Computed values

Formula, Symmetry, Method, Result
monoclinic CaPdScO₄, "C2/c, No. 15", DFT (r2SCAN), magnitude of e²qQ/h at the Sc site 17.1 MHz; highest Sc NQR frequency 3.44 MHz
rhombohedral Zr₃Fe₈Ga, "R3m, No. 160", DFT (r2SCAN), elastic shear modulus 73.3 GPa; Young's modulus 187 GPa; Poisson's ratio σ 0.28; crystallographic density D_x 7.63 g/cm3; inverse volume compressibility 141 GPa; Ranganathan–Ostoja-Starzewski anisotropy index 0.22